Calculated properties

adsorbate-free Si(100) with buckled Si-Si dimers in a p(2×2) arrangement, surface Si atom (bonded to 3 Si, and to N of the adsorbate; 0.4 Å below the adsorbate-free surface's top heavy atom) beside the adsorbed product of the step Hf(NEtMe)4 → Hf(NEtMe)3* + NEtMe*, coverage 0.85 per nm² by r2SCAN ΔSCF on r2SCAN+rVV10 geometries (remark: its lab check passed, but had no case like this; the product may have lower forms) => BE(Si 2p3/2) relative to E<sub>vac</sub> of the surface prior to adsorption (single-line experimental calibration) 104.93 eV, Si 2p3/2 chemical shift referenced to the substrate's own Si 2p3/2 line 0.69 eV, initial-state contribution to the Si 2p3/2 core-level shift relative to the substrate peak 0.56 eV, relaxation contribution to the Si 2p3/2 chemical shift with respect to the substrate peak 0.13 eV
SiO<sub>2</sub>(101) (α-cristobalite, single SiOH: 4.9 nm⁻²), Si atom (in C4H11NSi; bonded to N and 2 C, and to O of the surface) of the adsorbed product of the step O-SiMe2(NMe2)* + H → O-SiMe(NMe2)(CH2)* + H2 (earlier: SiMe2(NMe2)2 binds at O-H and loses NMe2 as HNMe2), coverage 0.61 per nm² by HSE06 ΔSCF on r2SCAN+rVV10 geometries (remark: its lab check passed, but had no case like this; the product may have lower forms) => BE(Si 2p3/2) relative to E<sub>vac</sub> of the surface prior to adsorption (single-line experimental calibration) 107.18 eV, Si 2p3/2 chemical shift referenced to the substrate's own Si 2p3/2 line -1.51 eV